Computed values

PtLa, (110)-oriented slab, ~13 Å thick, outermost La replaced by Sm by GGA-PBEsol -> WF 3.3 eV
chalcopyrite ZnGeSb2 by DFT-LDA -> calculated ε(lowest unoccupied) − ε(highest occupied) 0.000 eV
cubic BiNiLa (F-43m) by PET-OMat-S (machine-learned potential) -> bulk modulus K 66 GPa
tetragonal IrCuLaGe2 (I-4m2) by r2SCAN meta-GGA -> density of states within about 0.4 eV of the Fermi energy 0.604 states/eV per atom
hexagonal Fe6ZrGe6 (P6/mmm), neutral Fe_Ge (site 2 of 3), periodic cell with 39 atoms by r2SCAN meta-GGA (remark: not the ground state) -> density of states within about 0.4 eV of the Fermi energy 0.502 states/eV per atom, degree of spin polarisation around E_F -9.95 %, cell spin magnetic moment 44.36 μB, largest atomic spin magnetic moment 3.091 μB
tetragonal La4CaTe5(110) slab (I4/mmm), 12.7 Å slab by GGA-PBEsol -> density of states within about 0.2 eV of the Fermi energy 0.636 states/eV per atom
orthorhombic Pd3Tl2Se4 (Fmmm), Mg_Tl, substituted fraction x = 1/8 by r2SCAN meta-GGA (remark: doubtful: two programs disagree under PBEsol) -> cell length b 11.19 Å, unit cell dimension c 12.78 Å
monoclinic ZnCu2SiSe2Te2 (C2), Ge_Si, substituted fraction x = 1/4 by DFT-LDA -> calculated ε(lowest unoccupied) − ε(highest occupied) 0.173 eV